DFT results

Q: What does GGA-PBEsol give for CuAg₂Co (#25)?
A: The volume per atom is 14 Å³/atom.